crystal & space group & theory & computed band gap [eV] \\
\hline
BrCl₂Li₃ & P-3m1, no. 164 & HSE06 & 6.38 \\